Simulation summary

## Rh self-adatom on Rh(111) in the presence of 0.25 ML N
r2SCAN+rVV10 results
remark: not checked against measurements; the slab's magnetism may be an artefact; the added element's arrangement is assumed
activation energy for adatom hopping along the easiest direction: 0.776 eV